DFT results

Task: estimate the r2SCAN+rVV10 result for orthorhombic NaBOTe (#36).
Answer: magnetic moment 0.00 μ_B/atom

Q: What does r2SCAN+rVV10 give for tetragonal PbSe3 (#140)?
A: The magnetic moment is 0.00 μ_B/atom.

Q: What does DFT-r2SCAN give for orthorhombic SmLu2Pd2 (#65) (remark: 4f moments left out)?
A: The magnetic moment is 0.00 μ_B/atom.

Q: What does rev-vdW-DF2 give for YSBr (Pmmn)?
A: The magnetic moment is 0.00 μ_B/atom.

Q: What does r2SCAN+rVV10 give for rhombohedral RbNa2Ag3Sb2 (#166)?
A: The magnetic moment is 0.00 μ_B/atom.

Q: What does DFT-r2SCAN give for rhombohedral rhodium trifluoride (#167)?
A: The magnetic moment is 0.00 μ_B/atom.

Q: What does r2SCAN+rVV10 give for rhombohedral Ba2PI (#166)?
A: The magnetic moment is 0.00 μ_B/atom.

Task: estimate the r2SCAN+rVV10 result for Ba2ZnCl6 (P21/c).
Answer: magnetic moment 0.00 μ_B/atom

Q: What does r2SCAN+rVV10 give for hexagonal Y3Ni2Rh2I (#187) (remark: the magnetic order is undecided)?
A: The magnetic moment is 0.00 μ_B/atom.

Task: estimate the r2SCAN+rVV10 result for antiperovskite La3InO (#221).
Answer: magnetic moment 0.00 μ_B/atom

Task: estimate the DFT-PBE result for LaYRu3Ir (P-3m1).
Answer: magnetic moment 0.00 μ_B/atom

Q: What does DFT-r2SCAN give for Rb2Sn2O3 (Pmma)?
A: The magnetic moment is 0.00 μ_B/atom.